Simulation summary

Task: estimate the HISS+SOC result for orthorhombic Ta3P5 (space group Cmcm).
Answer: volume 18.4 Å³/atom

Task: estimate the DFT (r2SCAN) result for TiPdNiGa (space group F-43m).
Answer: volume 13.8 Å³/atom

Task: estimate the DFT (LDA) result for LiHf2N3 (space group P-3m1).
Answer: volume 11.1 Å³/atom

Q: What does MACE-MPA-0 (machine-learned potential) give for tetragonal RuNi2Zn3 (space group P4/mmm)?
A: The volume is 12.7 Å³/atom.